Calculated properties

[r2SCAN] Co5Pt6Cu, (010) film, about 11 Å thick ({110} on the underlying tetragonal axes), with Ni for the outermost Co (remark: doubtful: the cell isn't fully relaxed): DOS near EF (about ±0.2 eV) = 0.910 states/eV per atom, spin polarization P close to the Fermi level = -61.70 %, maximum spin magnetic moment on a single atom = 2.242 μB
[PBEsol] CaGe2O5 [Pbam], Cu_Ge defect (5-fold site), 1 out of 8: cell spin magnetic moment = 1 μB, maximum spin magnetic moment on a single atom = 0.353 μB